Simulation summary

Task: estimate the PBE result for Al5InSb6 in Cm, no. 8.
Answer: mean distance from the Sb site to its 4 nearest neighbours 2.727 Å